Computed values

Q: What does PBE+D3(BJ) give for WMoS4 [P-6m2] (+1.2% uniaxial strain along [11-20])?
A: The minimum optical phonon frequency ω_min at the Γ point (imaginary modes negative) is 32.87 cm^-1, the ε∞ (isotropic average) is 12.23 and the directionally averaged long-wavelength refractive index is 3.498.

Task: estimate the DFT-PBE result for ordered Zr0.5Hf0.5N [P4/mmm].
Answer: minimum optical phonon frequency ω_min at the Γ point (imaginary modes negative) 173.4 cm^-1

Task: estimate the MACE-MPA-0 (machine-learned potential) result for anti-Ruddlesden–Popper Ca4As2O [I4/mmm] (+2% uniaxial strain along [001], other dimensions held).
Answer: minimum optical phonon frequency ω_min at the Γ point (imaginary modes negative) 43.74 cm^-1

Q: What does DFT-PBE give for rutile HfO2 (+3% biaxial strain parallel to (001), zero out-of-plane strain)?
A: The minimum optical phonon frequency ω_min at the Γ point (imaginary modes negative) is 90.01 cm^-1.